Calculated properties

HSE06 run on SnSi7 in Cm, +1.6% biaxial strain in the (001) plane finished: maximum first-shell Sn–neighbour separation r_max = 2.602 Å, out-of-plane strain ε⊥ for the (001) orientation = -0.968 %
r²SCAN run on Sn2PtCdO6 in Cmmm, under 3 GPa finished: maximum first-shell Sn–neighbour separation r_max = 2.075 Å, volumetric strain = -1.599 %
r²SCAN run on eta-Sn4Au in Ccce, -0.8% biaxial strain parallel to (010) finished: maximum first-shell Sn–neighbour separation r_max = 3.062 Å, out-of-plane strain ε⊥ for the (010) orientation = 0.816 %
r²SCAN run on α-tin(II) sulfide in Pnma, under 2 GPa finished: maximum first-shell Sn–neighbour separation r_max = 2.637 Å, volumetric strain = -6.387 %
r²SCAN run on SnHgAg2S3Se in Cm, uniaxially strained by +1% along [010] finished: maximum first-shell Sn–neighbour separation r_max = 2.553 Å, average Poisson strain = -0.346 %